1. MgAl2O4 spinel, Ga atom occupying an Al lattice site: r2SCAN with HSE06 band edges (remark: a charge may not be stable; the host's gap may be too narrow) transition level above valence band (0/-2) 7.07 eV, transition level below conduction band (0/-2) 0.12 eV
2. dissociation of adsorbed CH3N(CH2)NH2 into adsorbed CH3N(CH)NH2 and H on W(110): r2SCAN+rVV10//rev-vdW-DF2 (remark: not checked against measurements) reaction energy (each species adsorbed separately) -0.83 eV
3. Cu [Fm-3m], W-F pair (W on Cu's site and F on Cu's site), 108-site supercell, 4.59 Å apart, on lattice sites 4.37 Å apart, sharing no host neighbours: PBEsol on rescaled r2SCAN geometries (remark: the same calculation in r2SCAN missed its lab check on indium's pairs in Cu and Ag) binding energy (positive if they attract) 0.071 eV
4. the aqueous equilibrium [TiO(OH)4]²⁻ + C2H4O3 ⇌ [TiO(C2H2O3)(OH)2]²⁻ + 2 H2O, ligand, in any protonation state: glycolate: ωB97M-V/SMD//B3LYP-D4 with 12 explicit outer waters plus a DLPNO-CCSD(T) correction found without them (remark: not checked against measurements, and ωB97M-V/SMD's mean absolute error on binding constants is 1.8 log units) log10 of the equilibrium constant at 25 °C 12.4
5. gas-phase DI channel e⁻ + H2CN → 2e⁻ + HCN⁺ + H, parent molecule: methaniminyl radical: CCSD(T)//ωB97X-D3(BJ) (remark: not checked against measurements) thermochemical threshold energy at 0 K 14.61 eV
6. amorphous TiO2 with 4.1 OH/nm², reaction O-H* + HfCl4 → O-HfCl3* + HCl at a full inhibitor layer of trimethoxy(propyl)silane (bound by Si(nPr)(OMe)3 + H* → SiC5H13O2* + CH4O; 2.0 per nm²), less one molecule per cell,, surface cell area 1.46 nm²: ωB97M-V//r2SCAN+rVV10 (remark: not checked against measurements; one patch of a glass that a learned potential made) reaction energy (from the separated reactants to the adsorbed products) -1.38 eV, reaction energy (from the separated reactants to the separated products) -0.81 eV
7. 4H-SiC [P63mc], Si on C's site next to a vacancy of C, 4H polytype, charge +1, spin 1/2, on the quasi-cubic site of C and the quasi-cubic site of C, about C1 symmetry, nucleus: Si with 3 C at 1.84 to 1.88 Å, with the most spin: PBEsol on HSE06 geometries net spin on the atom (in its Voronoi cell) 0.190 electrons
8. SiO2 on the (110) surface of Si0.75Ge0.25 constrained in plane to the silicon lattice, O atom (bonded to 2 Si at 1.62 Å with an angle of 147°; 1.6 Å from the defect's centre; 1.9 Å into the amorphous SiO2 from the interface) at a Si dangling bond (backed by two O and one Si) (charge 0; spin moment 1 μB; 1.4 Å into the amorphous SiO2 from the interface) in a stack: HSE06 (remark: one small model of the interface) intrinsic-atomic-orbital (IAO) charge of O (ground state) -0.90 e
9. gas-phase dissociative ionization e⁻ + GeF(dmamp) → Ge(dmamp) + F⁺ + 2 e⁻, dmamp: 1-dimethylamino-2-methyl-2-propoxo: B2GP-PLYP-D3(BJ)//ωB97X-D3(BJ) (remark: not checked against measurements) thermochemical threshold energy at 0 K 23.09 eV
10. bare Rh(111), Cl atom (in Cl5W; bonded to W) of reacted WCl6 (split into Cl5W (on Rh) and Cl (on Rh)), coverage 1.01 per nm²: PBEsol ΔSCF on r2SCAN+rVV10 geometries (remark: its lab check passed, but had no case like this; other products may be lower; a charge-transfer final state, so the main line may lie higher) core-level Cl 2p3/2 binding energy (from the Fermi level, calibrated to one measured line) 197.77 eV
11. uncharged aqueous species [Cu(C4H5NO4)(H2O)3], octahedral, doublet, ligand bound by 1 amine N and 2 carboxyl O; ligand, in any protonation state: iminodiacetate: B3LYP-D4/C-PCM with 12 explicit outer waters mean bond length from Cu to the ligand's carboxyl O 2.008 Å, mean bond length from Cu to the ligand's amine N 2.004 Å, mean bond length from Cu to water 2.311 Å, number of hydrogen bonds donated to the outer waters 7, number of hydrogen bonds accepted from the outer waters 8
12. clean monoclinic HfO2(-111) surface, reaction Hf* + SiBr4(g) → [1 Si in Hf's place]* + HfBr4(g) at a top Hf atom (originally bonded to 6 O), 1.31 nm² supercell: r2SCAN+rVV10 (remark: not checked against measurements) reaction energy of the conversion 0.97 eV